Q: What does r2SCAN on HSE06 geometries give for In on Si's site next to interstitial Cr in diamond cubic Si (Fd-3m) (charge +1, spin 2, about Cs symmetry, nucleus: Cr with 9 Si at 2.52 to 2.85 Å and 1 In at 2.61 Å, part of the defect and with the most spin) (remark: not checked against measurements)?
A: The quadrupole coupling eQVzz/h of ⁵³Cr is 10.2 MHz.

Task: estimate the HSE result for the Cr(La) defect in hexagonal La₂O₃ (P3̄m1) (charge -1, spin 2, about C1 symmetry, nucleus: Cr with 4 O at 2.00 to 2.11 Å, part of the defect and with the most spin) (remark: not checked against measurements).
Answer: quadrupole coupling eQVzz/h of ⁵³Cr -19.0 MHz and field-gradient asymmetry η 0.85